{"compound": "ZnNi5", "space_group": "R32", "method": "PBEsol+DMFT", "largest local d moment surviving at long times in the paramagnet [Bohr magnetons]": 0.261, "max. d-shell μ_inst [Bohr magnetons]": 1.016, "QP mass enhancement": 2.123}
{"compound": "ZnAl2SnN4", "space_group": "Pm", "system": "Pm order with 46% unlike pairs", "method": "PET-OMat-S (machine-learned potential)", "volume per atom [Å³/atom]": 12.2}